We ran DFT-r2SCAN on Na$_{3}$LiNb$_{4}$O$_{12}$ [C2] and found that its directionally averaged hole effective mass (harmonic mean) is 3.362 m_e.
When YGaO$_{3}$ [C2/m] is calculated with DFT (LDA) (remark: doubtful: it includes the strain energy of another functional's geometry), the energy difference ΔE with respect to the Pnma phase is 178.6 meV per atom.
When Zr$_{2}$N$_{2}$O [Pm] is calculated with DFT-PBEsol, the ΔH$_{f}$ is -2.21 eV per atom.
When Nb$_{2}$VN$_{3}$ [Immm] is calculated with DFT-PBE, the N(E) within ~0.2 eV of E$_{F}$ is 0.573 states/eV per atom, the spin polarisation in the vicinity of the Fermi level is 22.86 % and the maximum spin magnetic moment on a single atom is 0.896 μB.